r2SCAN+U+rVV10 run on CoMoF7 [P2_1/m, #11] finished: largest atomic moment = 2.58 μB, magnetisation = 0.00 T, lead of parallel spins over the best other order = -5 meV per magnetic atom